Compound & Symmetry & Functional & Result \\
\hline
La$_{2}$Pt$_{4}$AuGe$_{3}$ & P-4m2, #115 & DFT-r2SCAN & Im ε$_{inter}$ at ħω = 3 eV 10; Im ε$_{inter}$ at ħω = 5 eV 8.3 \\
HfIn2 & Pnma & DFT-r2SCAN & Im ε$_{inter}$ at ħω = 0.5 eV 44; Im ε$_{inter}$ at ħω = 0.75 eV 29; Im ε$_{inter}$ at ħω = 1 eV 30; Im ε$_{inter}$ at ħω = 1.25 eV 26; Im ε$_{inter}$ at ħω = 1.5 eV 25; Im ε$_{inter}$ at ħω = 2 eV 24 \\
Ti$_{3}$V$_{3}$N & Fd-3m, #227 & DFT-r2SCAN & Im ε$_{inter}$ at ħω = 3 eV 16; Im ε$_{inter}$ at ħω = 5 eV 7.7 \\
Ag2Ga8Al & C2/m & DFT-r2SCAN & Im ε$_{inter}$ at ħω = 3 eV 15; Im ε$_{inter}$ at ħω = 5 eV 3.3 \\
MgGa & Cmcm, #63 & DFT-r2SCAN & Im ε$_{inter}$ at ħω = 3 eV 22; Im ε$_{inter}$ at ħω = 5 eV 3.6 \\
ZrMo2 & P63/mmc & DFT-r2SCAN & Im ε$_{inter}$ at ħω = 0.5 eV 42; Im ε$_{inter}$ at ħω = 0.75 eV 63; Im ε$_{inter}$ at ħω = 1 eV 63; Im ε$_{inter}$ at ħω = 1.25 eV 53; Im ε$_{inter}$ at ħω = 1.5 eV 44; Im ε$_{inter}$ at ħω = 2 eV 32 \\
La$_{2}$Pd$_{2}$Si$_{3}$ & Cmcm, #63 & DFT-r2SCAN & Im ε$_{inter}$ at ħω = 0.5 eV 43; Im ε$_{inter}$ at ħω = 0.75 eV 31; Im ε$_{inter}$ at ħω = 1 eV 28; Im ε$_{inter}$ at ħω = 1.25 eV 28; Im ε$_{inter}$ at ħω = 1.5 eV 17; Im ε$_{inter}$ at ħω = 2 eV 18 \\
La$_{2}$PtTe & P6$_{3}$/mmc, #194 & r²SCAN+rVV10 & Im ε$_{inter}$ at ħω = 3 eV 9.1; Im ε$_{inter}$ at ħω = 5 eV 7.2 \\